DFT results

## amorphous InGaZnO4 (cooled at 270 K/ps), In atom (neighbours O at 2.09, 2.12, 2.20, 2.20, 2.27 and 2.29 Å; nearest metal Ga at 3.05 Å; 3.47 Å from the defect) at an O vacancy holding one H (charge 0; as H on metal; the missing O was bonded to 1 In, 1 Ga and 2 Zn; nearest metals Ga at 1.9 Å, Zn at 2.4 Å, Zn at 2.5 Å, In at 2.9 Å and Ga at 3.4 Å)
r2SCAN results
remark: not checked against measurements; a learned potential made the glass; this method's Ga and In couplings were 30 to 70% too small in two measured radicals; the isotropic part lacks core polarization; this form is never the stable one in HSE06
¹¹⁵In isotropic hyperfine coupling constant: 77.1 MHz
¹¹⁵In A-tensor principal value (smallest by absolute value): 72.6 MHz
A_mid(¹¹⁵In) (hyperfine principal value of intermediate magnitude): 73.0 MHz
principal value of A(¹¹⁵In) with the largest magnitude: 85.6 MHz

## (110) face of bare tungsten, ordered monolayer of the phosphonic acid C11H25O3P (R-PO(OH)2 → RPO3H* + ½ H2, R = undecyl), 4.04 molecules per square nanometre, with 2 in the computational cell
BEEF-vdW on rev-vdW-DF2 geometries results
remark: this kind of calculation missed its lab check; such changes were mostly too negative
coating-induced work function change: -2.68 eV

## EtSH adsorbed on hydroxylated monoclinic HfO2(-111), with 2.3 terminal OH and 2.3 bridging OH per nm², non-dissociative adsorption, θ = 0.76 nm⁻²
r2SCAN+rVV10 results
length of the shortest adsorbate-to-surface S-Hf bond: 2.81 Å
S-H(ads)···O hydrogen bond length (shortest, H···O): 1.82 Å
largest S-H bond length change upon adsorption: 0.032 Å

## methylated a-SiO₂ representing SiOCH, with surface densities of 2.8 nm⁻² for Si-CH₃ and 1.4 nm⁻² for OH, bis(diethylamino)silane adsorbed, 1.45 nm² of surface per supercell
transition-state theory on r2SCAN+rVV10 results
remark: not checked against measurements; one patch of a glass that a learned potential made; the slab may have a lower form
Arrhenius desorption activation energy of the intact molecule at 250 °C: 0.93 eV
log10(ν_des / s⁻¹) for desorption of the intact molecule at 250 °C: 19.5
log10 k_des (k_des in s⁻¹) for desorption of the intact molecule at 150 °C: 8.4
log10 k_des (k_des in s⁻¹) for desorption of the intact molecule at 250 °C: 10.5
log10 k_des (k_des in s⁻¹) for desorption of the intact molecule at 350 °C: 12.0
log10 k_des (k_des in s⁻¹) for desorption of the intact molecule at 450 °C: 13.0

## gas-phase ion-pair formation e⁻ + SnH3(NEt2) → SnH2(NEt2)⁺ + H⁻ + e⁻
B2GP-PLYP-D3(BJ)//ωB97X-D3(BJ) results
remark: not checked against measurements
Eth (thermochemical, 0 K): 8.82 eV

## loss of SiH₃⁺ from gaseous Bi(SiH₃)₂⁺ to leave neutral Bi(SiH₃)
ωB97M-V//ωB97X-D3(BJ) results
remark: not checked against measurements
dissociation energy at 0 K: 2.56 eV

## heavily Ge-doped 4H-SiC (P6_3mc) with 6.25% substitution on the Si sublattice (3.0×10²¹ cm⁻³), periodically repeated neutral dopants, h site coordinated by 4 C, r2SCAN lattice constants of the pristine host, site symmetry 3m, no SOC
r2SCAN results
remark: not checked against measurements; another form is close in energy, and other methods may prefer it
number of itinerant carriers in the host bands per dopant: 0.00

## gaseous NH2I⁻, doublet, in loosely held pieces, anion of: iodoamine
ωB97X-D3(BJ) results
harmonic frequency 1 of 6 (lowest to highest): 103 cm⁻¹
harmonic frequency 2 of 6 (lowest to highest): 148 cm⁻¹
harmonic frequency 3 of 6 (lowest to highest): 347 cm⁻¹
harmonic frequency 4 of 6 (lowest to highest): 1566 cm⁻¹
harmonic frequency 5 of 6 (lowest to highest): 3363 cm⁻¹
harmonic frequency 6 of 6 (lowest to highest): 3452 cm⁻¹

## gaseous TiCl3(NMe2), name: trichloro(dimethylamido)titanium
B2GP-PLYP-D3(BJ)//ωB97X-D3(BJ) results
remark: not checked against measurements
IE_v: 9.44 eV
adiabatic ionisation energy: 8.77 eV
vertical first electron affinity: 1.31 eV
adiabatic EA: 1.87 eV
VDE (anion): 2.21 eV

## amorphous Al₂O₃ with 7.2 OH/nm², reaction C4H11Si* + H* → C4H10 + H2Si* at a full inhibitor layer of butylsilane (bound by SiH3(nBu) + H* → SiC4H11* + H2; 2.7 per nm²), 1.11 nm² of surface per supercell
transition-state theory on rev-vdW-DF2//r2SCAN+rVV10 results
remark: r2SCAN+rVV10 missed its lab check on layers' densities and losses; one patch of a glass that a learned potential made; the loss may only thin the layer; the slab has a lower form; with estimated vibrations
log10 of the net rate per site in s⁻¹ at 150 °C, ignoring competing reactions: -5.8
log10 of the net rate per site in s⁻¹ at 250 °C, ignoring competing reactions: -2.2
log10 of the net rate per site in s⁻¹ at 350 °C, ignoring competing reactions: 0.2
log10 of the net rate per site in s⁻¹ at 450 °C, ignoring competing reactions: 2.0

## Ag_4 on clean Ge(100)-p(2×2) with buckled dimers, putative global minimum, unreacted with the surface
r2SCAN+rVV10 results
remark: this method missed its lab check; may include a change of the surface itself; an atom lies within the surface
energy to remove one atom from the cluster as an isolated adatom: 0.68 eV

## interstitial hydrogen at the Σ3 (112)[11̄0] symmetric tilt grain boundary in NiAl with the CsCl structure, solute concentration per unit boundary area: 1.24 nm⁻²
PBEsol + Landauer transport results
remark: the same calculation in r2SCAN missed its lab check on pure metals' clean boundaries
change in specific resistance relative to the clean grain boundary: 0.010 fΩ m²
areal resistance: 0.290 fΩ m²
average electron reflection coefficient: 23.4 %
Landauer conductance per unit area: 0.8055 ×10¹⁵ S/m²

## a 3-atom Sn cluster on bare NiSi(010), in the setting Pnma, whose b is the shortest axis, lowest form found, including any reaction with the surface
RPBE results
remark: the same calculation in r2SCAN+rVV10 missed its lab check; may include a change of the surface itself; it reacts with the surface, and a lower structure may well be missing; the thin slab distorts; the surface is metastable, as it has a lower form
binding energy per atom relative to isolated adatoms (positive = bound): -0.12 eV
cluster binding energy per atom with respect to atoms in vacuum (> 0 if bound): 3.49 eV

## ordered Hf₀.₅Zr₀.₅O₂ (Pc), Y substituting for Hf (Y_Hf), spin state with total moment 1 μB for defect charge 0 and 0 μB for defect charge -1
HSE06 results
remark: the same atoms are lower as another defect; from an extrapolated curve; such values missed their lab check
structural relaxation energy of the q = 0 state from the atomic positions of the q = -1 state: 1.11 eV
HR factor, q = 0, starting at the q = -1 geometry: 34

## surface reaction MoN(ads) → Mo(ads) + N(ads) on Mo(110)
optB88-vdW//rev-vdW-DF2 results
remark: the same calculation in rev-vdW-DF2 missed its lab check
forward activation barrier from the adsorbed reactant: 0.49 eV

## amorphous indium gallium zinc oxide with an atomic ratio of In:Ga:Zn = 2:1:1, Ga atom (bonded to 4 O at 1.82 to 1.94 Å), defect-free, melt-quenched sample 1
r2SCAN results
remark: such values missed their lab check; a learned potential made the glass; the sign means little, as η is near 1
⁷¹Ga quadrupole coupling C_Q (eQV_zz/h): -15.8 MHz
EFG asymmetry parameter η: 0.97